According to PBE0-D3(BJ)//ωB97X-D3(BJ), gaseous GeF2 (name: difluorogermylene) has a vertical ionization energy of 11.74 eV.

At the CCSD(T)//ωB97X-D3(BJ) level, gaseous IrOCl4 (name: tetrachlorooxoiridium) (remark: not checked against measurements; lacks the spin-orbit correction) shows a vertical ionization energy of 10.40 eV.

According to ωB97M-V//ωB97X-D3(BJ), gaseous AlCl(PH3) (name: chloro(phosphine)aluminium) (remark: not checked against measurements) has a vertical ionization energy of 8.47 eV, an IP_ad of 7.73 eV, an adiabatic electron affinity (AEA) of 0.03 eV and a vertical photodetachment energy of the anion of 0.42 eV.

According to PBE0-D3(BJ)//ωB97X-D3(BJ), gaseous AlI3 (name: aluminium triiodide) has a vertical ionization energy of 9.21 eV and an IP_ad of 9.21 eV.

At the ωB97M-V//ωB97X-D3(BJ) level, gaseous Rh(CO)(CNMe) (name: carbonyl(methyl isocyanide)rhodium) (remark: not checked against measurements) shows a vertical ionization energy of 6.83 eV.

According to ωB97M-V//ωB97X-D3(BJ), gaseous MoBr2(CO)2 (name: dibromodicarbonylmolybdenum) (remark: not checked against measurements) has a vertical ionization energy of 8.59 eV, an IP_ad of 8.25 eV, an electron affinity at the fixed neutral geometry of 2.47 eV, an adiabatic electron affinity (AEA) of 2.86 eV and a vertical photodetachment energy of the anion of 3.26 eV.

At the r2SCAN-D4//ωB97X-D3(BJ) level, gaseous SnCl(OH)2 (name: chlorodihydroxotin) (remark: not checked against measurements) shows a vertical ionization energy of 9.16 eV, an IP_ad of 8.40 eV, an electron affinity at the fixed neutral geometry of 2.42 eV, an adiabatic electron affinity (AEA) of 3.28 eV and a vertical photodetachment energy of the anion of 3.83 eV.

At the B2GP-PLYP-D3(BJ)//ωB97X-D3(BJ) level, gaseous SiFBrI2 (name: bromofluorodiiodosilane) shows a vertical ionization energy of 9.69 eV and an IP_ad of 9.46 eV.

At the ωB97M-V//ωB97X-D3(BJ) level, gaseous Ir(CO) (name: carbonyliridium) (remark: not checked against measurements) shows a vertical ionization energy of 8.54 eV and an IP_ad of 8.41 eV.

According to PBE0-D3(BJ)//ωB97X-D3(BJ), gaseous WF6(SMe2) (name: (dimethyl sulfide)hexafluorotungsten) (remark: not checked against measurements) has a vertical ionization energy of 10.36 eV, an IE_ad (cation made up of loosely associated fragments) of 8.38 eV, an electron affinity at the fixed neutral geometry of 1.66 eV and an electron affinity (adiabatic, anion in loosely held pieces) of 3.08 eV.

According to CCSD(T)//ωB97X-D3(BJ), gaseous YCl3(OH2) (name: aquatrichloroyttrium) (remark: not checked against measurements) has a vertical ionization energy of 11.20 eV, an IP_ad of 10.14 eV, an electron affinity at the fixed neutral geometry of 0.53 eV, an adiabatic electron affinity (AEA) of 0.81 eV and a vertical photodetachment energy of the anion of 1.46 eV.

At the B2GP-PLYP-D3(BJ)//ωB97X-D3(BJ) level, gaseous BH2(OH) (name: hydroxyborane) (remark: not checked against measurements) shows a vertical ionization energy of 11.96 eV and an IP_ad of 10.95 eV.

According to r2SCAN-D4//ωB97X-D3(BJ), gaseous Al(SH)2 (name: bis(sulfanyl)aluminium) (remark: not checked against measurements) has a vertical ionization energy of 8.09 eV, an IP_ad of 7.28 eV, an electron affinity at the fixed neutral geometry of 1.32 eV, an adiabatic electron affinity (AEA) of 1.78 eV and a vertical photodetachment energy of the anion of 2.11 eV.

At the B2GP-PLYP-D3(BJ)//ωB97X-D3(BJ) level, gaseous GaH3(OMe2) (name: (dimethyl ether)trihydridogallium) (remark: not checked against measurements) shows a vertical ionization energy of 9.98 eV and an IP_ad of 8.82 eV.

At the PBE0-D3(BJ)//ωB97X-D3(BJ) level, gaseous SbFCl (name: chlorofluoroantimony) (remark: not checked against measurements) shows a vertical ionization energy of 8.58 eV, an IP_ad of 8.49 eV and an electron affinity at the fixed neutral geometry of 1.38 eV.

At the CCSD(T)//ωB97X-D3(BJ) level, gaseous MoOCl(NH2) (name: amidochlorooxomolybdenum) (remark: not checked against measurements; a ground state's spin is unsure) shows a vertical ionization energy of 8.31 eV, an IP_ad of 7.98 eV, an electron affinity at the fixed neutral geometry of 1.32 eV and an adiabatic electron affinity (AEA) of 1.61 eV.

At the B2GP-PLYP-D3(BJ)//ωB97X-D3(BJ) level, gaseous Al(allyl)Me2 (name: (allyl)dimethylaluminium) (remark: not checked against measurements) shows a vertical ionization energy of 8.59 eV and an IP_ad of 7.76 eV.

At the B2GP-PLYP-D3(BJ)//ωB97X-D3(BJ) level, gaseous SiH3(OAc) (name: (acetato)silane) (remark: not checked against measurements) shows a vertical ionization energy of 10.75 eV and an IE_ad (cation made up of loosely associated fragments) of 9.84 eV.

According to PBE0-D3(BJ)//ωB97X-D3(BJ), gaseous ZnEt(NH2) (name: amido(ethyl)zinc) (remark: not checked against measurements) has a vertical ionization energy of 8.69 eV and an IP_ad of 8.48 eV.

At the PBE0-D3(BJ)//ωB97X-D3(BJ) level, gaseous RhCl2(OH) (name: dichloro(hydroxo)rhodium) (remark: not checked against measurements; a ground state's spin is unsure) shows a vertical ionization energy of 9.72 eV, an IP_ad of 9.67 eV, an electron affinity at the fixed neutral geometry of 2.45 eV and an adiabatic electron affinity (AEA) of 3.51 eV.

At the r2SCAN-D4//ωB97X-D3(BJ) level, gaseous AsH(iPr) (name: hydrido(isopropyl)arsenic) (remark: not checked against measurements) shows a vertical ionization energy of 8.50 eV, an adiabatic ionisation energy to the rearranged cation of 7.80 eV, an electron affinity at the fixed neutral geometry of 0.89 eV, an adiabatic electron affinity (AEA) of 0.98 eV and a vertical photodetachment energy of the anion of 0.97 eV.

At the B2GP-PLYP-D3(BJ)//ωB97X-D3(BJ) level, gaseous Si2H5 (name: disilanyl radical) (remark: not checked against measurements) shows a vertical ionization energy of 8.26 eV, an electron affinity at the fixed neutral geometry of 1.07 eV, an adiabatic electron affinity (AEA) of 1.68 eV and a vertical photodetachment energy of the anion of 2.34 eV.

At the r2SCAN-D4//ωB97X-D3(BJ) level, gaseous RuCl(NH2) (name: amidochlororuthenium) (remark: not checked against measurements) shows a vertical ionization energy of 8.52 eV, an IP_ad of 8.24 eV, an electron affinity at the fixed neutral geometry of 1.67 eV and an adiabatic electron affinity (AEA) of 1.75 eV.

At the CCSD(T)//ωB97X-D3(BJ) level, gaseous NbH (name: niobium monohydride) (remark: not checked against measurements) shows a vertical ionization energy of 7.05 eV, an IP_ad of 7.05 eV and an electron affinity at the fixed neutral geometry of 0.82 eV.